compound; case; method; remark; result
Ga-O bond-breaking reaction in aqueous etching of Ga silicate by the F⁻ ion (cluster model Ga(OH)2(H2O)-OSi(OH)3); pathway with the entering group first bound to the metal, at 1 M etchant with 3 more explicit waters; r²SCAN-D4/SMD//B3LYP-D4; "this method missed its lab check; includes the metal's uptake of water; the metal may hold too few waters; forms with a further bridge, which can be much lower, were left out"; "ΔG(separated reactants → reactant complex) at 25 °C -30.6 kJ mol⁻¹; ΔG(separated reactants → intermediate) at 25 °C, with the bond still intact and a new ligand other than water on the metal -40.5 kJ mol⁻¹; relative Gibbs energy of TS2 at 25 °C (Ga-O cleavage and 2 H transfers, separated reactants set to zero) -2.2 kJ mol⁻¹"
H3O⁺-mediated Si–N hydrolysis in the SiN_x cluster model SiF3-NHSiH3 in aqueous acid; no extra explicit H2O, [etchant] = 1 M, associative mechanism; PBE0-D3(BJ)/SMD//B3LYP-D4; "this method missed its lab check; with so few waters the separated reactants lie too high, so the etchant seems too reactive"; "ΔG(separated reactants → reactant complex) at 25 °C 11.8 kJ mol⁻¹; Gibbs energy of activation Δ‡G for TS1 measured from the isolated reactants (formation of the Si-O bond, 25 °C) 22.3 kJ mol⁻¹; ΔG(separated reactants → intermediate adduct) at 25 °C -15.2 kJ mol⁻¹; ΔG(TS2, Si–N cleavage + H transfer) vs. separated reactants at 25 °C 76.5 kJ mol⁻¹; G_rel of the product complex (25 °C, reference: infinitely separated reactants) -81.2 kJ mol⁻¹"
aqueous Ge(OGeH3)2(OH)-OGeH3 + H2O2 reaction (Ge–O cleaved, etchant O–O bond preserved, GeO2 cluster model); extra explicit waters: 3, etchant: 1 M, mechanism: associative; ωB97M-V/SMD//B3LYP-D4; this method missed its lab check; "ΔG(separated reactants → reactant complex) at 25 °C 18.3 kJ mol⁻¹; Gibbs free energy of the first intermediate (adduct) relative to the separated reactants at 25 °C 70.0 kJ mol⁻¹; relative Gibbs energy of the adduct INT2 (25 °C, separated reactants as zero) 41.6 kJ mol⁻¹; Gibbs free energy change from the isolated reactants to transition state 3 (germanium–oxygen bond scission) at 25 °C 49.8 kJ mol⁻¹; G_rel of the product complex (25 °C, reference: infinitely separated reactants) 39.3 kJ mol⁻¹"
cleavage of the Si-C bond in SiF3-C2H5 by aqueous OH⁻, a cluster model for as-deposited and plasma-treated low-k dielectrics; extra explicit waters: 3, etchant: 1 M, mechanism: associative; r²SCAN-D4/SMD//B3LYP-D4; this method missed its lab check; "ΔG(separated reactants → reactant complex) at 25 °C 32.0 kJ mol⁻¹; ΔG at 25 °C from the separated reactants to the first transition state (Si–O bond formation with hydrogen transfer) 34.1 kJ mol⁻¹; ΔG(separated reactants → intermediate adduct) at 25 °C -39.5 kJ mol⁻¹; G(TS2) − G(separated reactants), Si–O forming, Si–C breaking, H transfer, 25 °C 84.8 kJ mol⁻¹; G_rel of the product complex (25 °C, reference: infinitely separated reactants) -150.0 kJ mol⁻¹"